Calculated properties

| Crystal | Space group | System | Method | Remark | Result |
|---|---|---|---|---|---|
| interstitial O near the interface of amorphous Al2O3 on amorphous In3GaZn2O8 | - | 7.3 Å into the amorphous In3GaZn2O8 from interface 2, bonded to 1 In + 1 O + 1 Zn at charge +2, bonded to 2 In + 2 Zn at charge -2 | HSE | one site in one model; this method missed its lab check | Fermi-contact term A_iso for O-17, atom of highest spin density, q = -1 -55.9 MHz |
| the aqueous equilibrium [CoBr(H2O)5]⁺ + Br⁻ ⇌ [CoBr2(H2O)4] + H2O | - | - | ωB97M-V/SMD//B3LYP-D4 with 12 explicit outer waters | this method missed its lab check; the method's mean absolute error on like measurements is 2.5 log units | lg K for complex formation at 25 °C -2.8; ΔG° of reaction at 25 °C 15.9 kJ mol⁻¹ |
| α-cristobalite SiO2(101) with 4.9 single silanols per nm² | - | band of the Mo-Cl stretch of Cl bonded to Mo (mixed with the skeletal bend at Mo bonded to Cl and three O; one mode per cell) at the reacting site after the step O-SiMe3* + MoO2Cl2 → O-MoO2Cl* + SiMe3Cl (earlier: SiMe3(NMe2) binds at O-H and loses NMe2 as HNMe2), 1.6 nm² cell | rev-vdW-DF2 | the product may have lower forms | bond length averaged over the stretching bonds 2.275 angstrom |
| bare (0001) surface of β-Si3N4 | - | etch step *NH2 + *NH → *N + NH3(g) (NH3 forming from NH2 and a neighbouring NH; once the site has reacted with 3 HBr), computational cell spanning 1.50 nm² in the surface plane | rev-vdW-DF2//r2SCAN+rVV10 | not checked against measurements; the surface is metastable, as it has a lower form | desorption energy E_des of the volatile product 1.83 eV |
| non-crystalline In–Ga–Zn oxide with [In]:[Ga]:[Zn] = 2:1:3 | - | O atom (bonded to 1 In and 3 Zn; 2.91 Å from the defect) at interstitial H (charge -1; as H on metal; nearest metals Zn at 1.7 Å, Zn at 1.7 Å, Zn at 2.6 Å, Zn at 2.7 Å and Zn at 3.0 Å) | LAK on r2SCAN geometries | such values missed their lab check; a learned potential made the glass; usually not the lowest form at this charge; includes a lasting rearrangement of the glass | ¹⁷O QCC (C_Q) -3.44 MHz |
| In-Zn-O in the amorphous phase (In:Zn at. ratio 1:2) | - | O atom (bonded to 4 Zn; 3.50 Å from the defect) at an O vacancy with one H 2.4 Å away (charge -1; as H on metal; the missing O was bonded to 2 In and 2 Zn; the metals nearest to the vacant site are In at 1.8 Å, Zn at 2.2 Å, In at 2.4 Å, Zn at 2.4 Å and Zn at 3.5 Å) | r²SCAN | such values missed their lab check; a learned potential made the glass; it may ionize in a larger cell; metals trap two of the electrons, and in HSE06 such forms are almost never as stable as charge +1 | ¹⁷O QCC (C_Q) 3.85 MHz; EFG asymmetry parameter η 0.28 |
| CH3OH on I-precovered Mo(110) (5.3 I/nm²) | - | 1.12 nm² of surface per periodic cell | rev-vdW-DF2 | this method missed its lab check on clean surfaces; the layer rearranges into a higher form than its reference, and a lower one may exist | adsorption energy E_ads (negative = bound) -0.70 eV; coverage-induced change in adsorption energy from the clean surface (positive if weaker) 0.14 eV |
| ZnO (P63mc) with Tl on 2.78% of the Zn sites (1.2×10²¹ cm⁻³) | - | periodic array of neutral dopants, at the undoped r2SCAN lattice, no spin-orbit coupling | r²SCAN | not checked against measurements; its carriers are neither clearly free nor bound | doping-induced valence band edge shift (aligned at the host cores) 0.000 eV; band-unfolding weight of the VBM state 95 %; Tl character of the VBM 0.2 %; VBM spin splitting (minority − majority) 0.008 eV |
| ZrN | Fm-3m | randomly placed S atoms on N sites, 12.0 per 100 lattice sites, or 24% of the N sites | r2SCAN on PBEsol geometries | - | density of states at the Fermi level 0.35 states/(eV atom) |
| Si(110) surface with each topmost Si atom bonded to one H atom | - | etch step (*Si)Si(OH)3 + HF(g) → *SiH + SiF(OH)3(g) (HF breaking the last Si-Si back bond; once the site has reacted with 2 H2O), computational cell spanning 1.25 nm² in the surface plane | rev-vdW-DF2//r2SCAN+rVV10 | r2SCAN+rVV10 missed its lab check on barriers | intrinsic activation barrier (referenced to the adsorbed reactants) 1.55 eV; transition-state energy relative to the separated reactants 1.07 eV |
| Ge–Ge bond scission in the Ge model cluster GeH2(GeH3)–GeH3 by F⁻(aq) | - | 1 further explicit water, etchant at 1 mol/L, an alternative to the lowest path found, direct path with no adduct | r2SCAN-D4/SMD//B3LYP-D4 | this method missed its lab check; rough, as a constrained structure stands in for a saddle; with so few waters the barrier may be far off; ωB97M-V's barriers for Ge and SiGe are far above those from measured etch rates | Gibbs free energy of activation ΔG‡ at 25 °C for the greatest climb from the reactants or any previously reached minimum 109.9 kJ mol⁻¹ |
| Si2N2O | Cmc21 | Cr on Si's site, charge -1, spin 3/2, about C1 symmetry, nucleus: N with 2 Si at 1.67 to 1.68 Å and 1 Cr at 1.91 Å, 1.91 Å from the atom with the most spin | HSE | - | ¹⁴N principal hyperfine coupling constant (smallest in magnitude) -3.56 MHz; intermediate-magnitude principal value of the ¹⁴N hyperfine tensor -4.89 MHz; principal ¹⁴N hyperfine coupling constant of largest magnitude -5.58 MHz; core-polarization contribution to the ¹⁴N isotropic hyperfine coupling constant -0.06 MHz |